Computed values

1. LaNiSnN (space group P4/nmm, no. 129): DFT-r2SCAN average DOS within approximately ±0.4 eV of the Fermi level 0.395 states/eV per atom
2. B2 RhGa: DFT-r2SCAN average DOS within approximately ±0.4 eV of the Fermi level 0.427 states/eV per atom
3. ReMoB2 (space group I-4m2, no. 119), (1+1) SL: rSCAN average DOS within approximately ±0.4 eV of the Fermi level 0.427 states/eV per atom
4. Ni2Pd2GeSi (space group P4/mmm), 2 + 2 superlattice: DFT-r2SCAN average DOS within approximately ±0.4 eV of the Fermi level 0.455 states/eV per atom
5. Ti2AgAu (space group Pmm2, no. 25), (3+3) SL: PBEsol+SOC average DOS within approximately ±0.4 eV of the Fermi level 1.048 states/eV per atom, largest single-atom μ_orb (magnitude) 0.006 Bohr magnetons
6. B2 rhodium aluminide: DFT-PBEsol average DOS within approximately ±0.4 eV of the Fermi level 0.348 states/eV per atom
7. LaTa2Sn2 (space group I4/mmm): DFT-PBEsol average DOS within approximately ±0.4 eV of the Fermi level 0.438 states/eV per atom
8. CV2 (space group P-3m1, no. 164): HSE12s (remark: doubtful: the average over energy may be far from the value at the Fermi level itself, and can even change the other way) average DOS within approximately ±0.4 eV of the Fermi level 0.360 states/eV per atom
9. YGe3 (space group Cmcm, no. 63): TASK average DOS within approximately ±0.4 eV of the Fermi level 0.271 states/eV per atom
10. TaPd (space group P4/nmm): DFT-HSE06 average DOS within approximately ±0.4 eV of the Fermi level 0.387 states/eV per atom
11. HfW2N (space group P4/nmm, no. 129): DFT-HSE06 average DOS within approximately ±0.4 eV of the Fermi level 0.377 states/eV per atom
12. W2BC2 (space group Imm2, no. 44): DFT-r2SCAN average DOS within approximately ±0.4 eV of the Fermi level 0.405 states/eV per atom